Q: What does mBEEF give for Ga4AlBN6 (R3)?
A: The m_e* is 0.26 m_e.

Task: estimate the DFT-LDA result for Cd3 Hg1 Se1 Te5 Zn2 (Cm).
Answer: ΔE_f -0.36 eV per atom

Q: What does AK13 give for Ca1 S2 (I4/mcm)?
A: The computed E_gap is 2.14 eV.

Q: What does DFT-LDA give for Ca1 O4 Sr1 (C2) (+3% (001) biaxial strain, out-of-plane dimension fixed)?
A: The strain energy is 15.96 meV/atom and the direction-averaged in-plane stress σ_ip (positive for tension) is 6.031 GPa.

Q: What does rVV10 give for S5 Se1 W3 (P3m1)?
A: The bulk modulus B_0 is 59 GPa.

Q: What does GGA-PBEsol give for BaLaAgS3 (Cmcm) (remark: without LO-TO splitting)?
A: The highest phonon wavenumber at q = 0 (without LO–TO splitting) is 270 cm^-1.

Task: estimate the MS2 result for Lu2PtAl3 (R-3m).
Answer: ΔE_f -0.80 eV per atom

Task: estimate the GGA-PBEsol result for Cd3 S1 Te4 Zn2 (Cm).
Answer: softest optical mode frequency at q = 0 (negative if unstable) 31.88 cm^-1

Task: estimate the GGA-PBEsol result for Al5N2As3 (I-4m2) (on the lattice of Ga5N2As3).
Answer: computed E_gap 0.87 eV

Task: estimate the AM05 result for TaNi2In (Fm-3m).
Answer: density of states N(E) averaged over approximately E_F ± 0.2 eV 0.591 states/eV per atom and mean Fermi speed 3.616 10⁵ m/s

Task: estimate the GGA-PBEsol result for C1 Ge3 Si6 Sn2 (C2).
Answer: softest optical mode frequency at q = 0 (negative if unstable) 67.39 cm^-1

Q: What does AM05 give for Al2 Cu1 Zr1 (P4/mmm) (remark: without LO-TO splitting)?
A: The highest phonon wavenumber at q = 0 (without LO–TO splitting) is 356 cm^-1.

Task: estimate the GGA-PBEsol result for CaRhSn (P4/nmm).
Answer: volume per atom 22.6 Å^3/atom

Task: estimate the HSE06 hybrid DFT result for SrZrP2O8 (P-3).
Answer: elastic stiffness coefficient c13 27.84 GPa, elastic stiffness coefficient c33 83.83 GPa, elastic stiffness coefficient c44 43.28 GPa, ν_H 0.268, polycrystalline longitudinal sound velocity 5.880 km s⁻¹ and transverse wave speed c_T in a polycrystalline solid 3.311 km s⁻¹

Task: estimate the PET-OMat-S (machine-learned potential) result for Ge4 Hf1 Ni2 V1 (P4mm).
Answer: elastic stiffness coefficient c44 84.77 GPa, ν_H 0.291, polycrystalline longitudinal sound velocity 5.061 km s⁻¹, transverse wave speed c_T in a polycrystalline solid 2.749 km s⁻¹ and θ_D^el 371.3 K

Task: estimate the DFT-LDA result for Br1 Cd1 Cl2 K1 (P4/mmm).
Answer: isotropic shear modulus μ (Hill approximation) 14.43 GPa, Young's modulus (Voigt–Reuss–Hill average) 38.31 GPa, elastic stiffness coefficient c11 74.05 GPa, elastic stiffness coefficient c12 20.75 GPa and elastic stiffness coefficient c13 18.86 GPa